Simulation summary

crystal	space group	method	result	observed
Ga3 In1 Sb4	P-43m, No. 215	r²SCAN+rVV10	ρ 5.62 g/cm³; energy above the convex hull of competing phases 14 meV per atom; atomisation energy per atom 3.06 eV atom⁻¹	-
O6 Te1 Zn3	C2/c, No. 15	DFT (r2SCAN)	ρ 6.15 g/cm³; energy above the convex hull of competing phases 6 meV per atom; atomisation energy per atom 3.84 eV atom⁻¹	-
Si3 Sr2 Zn1	Imm2, No. 44	DFT (r2SCAN)	ρ 3.92 g/cm³; energy above the convex hull of competing phases 71 meV per atom; atomisation energy per atom 3.61 eV atom⁻¹; D(E_F) 0.41 per eV per atom	-
Fe2 Ni1	Cmcm, No. 63	DFT (r2SCAN)	ρ 8.15 g/cm³; energy above the convex hull of competing phases 37 meV per atom; atomisation energy per atom 4.70 eV atom⁻¹; D(E_F) 0.41 per eV per atom	-
L12 Mn3Ir	-	DFT (r2SCAN)	ρ 10.66 g/cm³; energy above the convex hull of competing phases -57 meV per atom; atomisation energy per atom 4.57 eV atom⁻¹; D(E_F) 0.37 per eV per atom	density = 11070 kg/m³ (L12 (AuCu3 type))
Bi1 Pd2 Te1	P-6m2, No. 187	DFT (r2SCAN)	ρ 10.27 g/cm³; energy above the convex hull of competing phases -1 meV per atom; atomisation energy per atom 3.53 eV atom⁻¹; D(E_F) 0.47 per eV per atom	-
Ga8 P7 Sb1	F-43m, No. 216	DFT (r2SCAN)	ρ 4.38 g/cm³; energy above the convex hull of competing phases 43 meV per atom; atomisation energy per atom 3.51 eV atom⁻¹	-
Ag1 Ni2 O6 Se1	P1, No. 1	r²SCAN+U	ρ 6.27 g/cm³; energy above the convex hull of competing phases 116 meV per atom	-
Bi2 Ge1 O5	Cmc21, No. 36	DFT (r2SCAN)	ρ 8.09 g/cm³; energy above the convex hull of competing phases 9 meV per atom; atomisation energy per atom 4.36 eV atom⁻¹	-
ullmannite-type IrSbSe	P213	r²SCAN+rVV10	ρ 10.92 g/cm³; energy above the convex hull of competing phases -129 meV per atom; atomisation energy per atom 4.92 eV atom⁻¹	density = 11.04 g/cm³ (pyrite type, 298 K, ordered, X-ray density)
Au3 Ga2 Y1	C2/m, No. 12	DFT (r2SCAN)	ρ 11.99 g/cm³; energy above the convex hull of competing phases 7 meV per atom; atomisation energy per atom 3.92 eV atom⁻¹; D(E_F) 0.29 per eV per atom	-
Ge1 O5 Sn1 Sr1	C2/c, No. 15	DFT (r2SCAN)	ρ 5.50 g/cm³; atomisation energy per atom 5.19 eV atom⁻¹	-
alpha-CdUO4	-	DFT (r2SCAN)	ρ 9.12 g/cm³; atomisation energy per atom 5.62 eV atom⁻¹	-
Hf4 N5 Y1	I4/m, No. 87	DFT (r2SCAN)	ρ 12.01 g/cm³; energy above the convex hull of competing phases 55 meV per atom; atomisation energy per atom 7.24 eV atom⁻¹; D(E_F) 0.28 per eV per atom	-
In1 K1 Te2	I4/mcm, No. 140	DFT (r2SCAN)	ρ 4.82 g/cm³; atomisation energy per atom 2.84 eV atom⁻¹	-
Mn3 Pt1	P63/mmc, No. 194	DFT (r2SCAN)	ρ 10.27 g/cm³; energy above the convex hull of competing phases 24 meV per atom; atomisation energy per atom 4.30 eV atom⁻¹; D(E_F) 0.48 per eV per atom	-
Pr2Ga	Pnma	r²SCAN+rVV10	ρ 6.85 g/cm³; energy above the convex hull of competing phases 14 meV per atom; D(E_F) 0.86 per eV per atom	-
Mn1 Pd5	P-62m, No. 189	DFT (r2SCAN)	ρ 10.83 g/cm³; energy above the convex hull of competing phases 30 meV per atom; atomisation energy per atom 4.18 eV atom⁻¹	-
Ac1 Ge2	I41/amd, No. 141	DFT (r2SCAN)	ρ 7.87 g/cm³; energy above the convex hull of competing phases -16 meV per atom; atomisation energy per atom 4.47 eV atom⁻¹; D(E_F) 0.38 per eV per atom	-
Ca1 O8 V3	P21/m, No. 11	r²SCAN+U	ρ 3.54 g/cm³; energy above the convex hull of competing phases 18 meV per atom	-
C14 MgIr2	-	r²SCAN+rVV10	ρ 14.11 g/cm³; energy above the convex hull of competing phases 29 meV per atom; atomisation energy per atom 5.94 eV atom⁻¹; D(E_F) 0.72 per eV per atom	-
B2 Ir3 Sc1	P6/mmm, No. 191	DFT (r2SCAN)	ρ 13.85 g/cm³; energy above the convex hull of competing phases 57 meV per atom; atomisation energy per atom 6.98 eV atom⁻¹; D(E_F) 0.15 per eV per atom	-
Co2 Ti3 Zn3	R-3m, No. 166	DFT (r2SCAN)	ρ 6.79 g/cm³; energy above the convex hull of competing phases 92 meV per atom; atomisation energy per atom 3.73 eV atom⁻¹; D(E_F) 0.46 per eV per atom	-
In6 Sn1	R-3, No. 148	DFT (r2SCAN)	ρ 7.12 g/cm³; atomisation energy per atom 2.50 eV atom⁻¹; D(E_F) 0.43 per eV per atom	-
Bi4 Na2 O7	P-1, No. 2	r²SCAN+rVV10	ρ 6.89 g/cm³; energy above the convex hull of competing phases 131 meV per atom; atomisation energy per atom 3.82 eV atom⁻¹	-
La3InS6	R-3	r²SCAN+rVV10	ρ 4.31 g/cm³; energy above the convex hull of competing phases 99 meV per atom; atomisation energy per atom 5.40 eV atom⁻¹	La3InS6 (La3InS6 type, P21212): density = 5.1 g/cm³ (single crystal, X-ray density)
Pt1 Ra1 S2	Cmcm, No. 63	r²SCAN+U	ρ 7.33 g/cm³; energy above the convex hull of competing phases 61 meV per atom	-
clinopyroxene LiGe2VO6	-	DFT (r2SCAN)	ρ 4.51 g/cm³; energy above the convex hull of competing phases 8 meV per atom; atomisation energy per atom 5.22 eV atom⁻¹	-
PrAlSi	I41md	rev-vdW-DF2	ρ 4.97 g/cm³; energy above the convex hull of competing phases -62 meV per atom; D(E_F) 0.06 per eV per atom	-
Ge1 Ir1 La1 O1	P4/nmm, No. 129	DFT (r2SCAN)	ρ 9.43 g/cm³; energy above the convex hull of competing phases -49 meV per atom; atomisation energy per atom 6.44 eV atom⁻¹; D(E_F) 0.18 per eV per atom	-
Cu4MnTe4	I-42m	r²SCAN+U	ρ 6.41 g/cm³; energy above the convex hull of competing phases 39 meV per atom; D(E_F) 0.45 per eV per atom	-
Ca1 F6 Na1 Nd1	P3, No. 143	DFT (r2SCAN)	ρ 4.62 g/cm³; energy above the convex hull of competing phases -4 meV per atom	-